DFT results

Crystal & Case & Method & Remark & ⁹¹Zr nuclear quadrupole coupling constant (NQCC) [MHz] & Spin-up minus spin-down electron count in the atom's Voronoi cell [electrons] \\
\hline
m-ZrO$_{2}$ & nearest-neighbor Sr$_{Zr}$–Nb$_{Zr}$ pair, charge 0, spin 1/2, about C1 symmetry, nucleus: Zr with 7 O at 2.03 to 2.25 Å, 3.12 Å from the atom with the most spin & r²SCAN on HSE06 geometries & this charge is never the stable one & -24.2 & -0.004 \\